Computed values

We ran r2SCAN on BiRuSe [P21/c] and found that its density of states effective mass for electrons is 1.9 mₑ, its effective conduction band density of states (300 K) is 6.5e+19 cm^-3, its energy separation to the next conduction band is 0.00 eV, its effective mass of holes is 0.69 mₑ, its hole density-of-states effective mass is 1.3 mₑ and its effective valence band density of states (300 K) is 3.5e+19 cm^-3. We ran r2SCAN+rVV10 on K4Sr2TiP4 [Cc] and found that its density of states effective mass for electrons is 6.7 mₑ, its effective conduction band density of states (300 K) is 4.4e+20 cm^-3, its energy separation to the next conduction band is 0.05 eV, its effective mass of holes is 4.8 mₑ, its hole density-of-states effective mass is 3.9 mₑ and its effective valence band density of states (300 K) is 2e+20 cm^-3.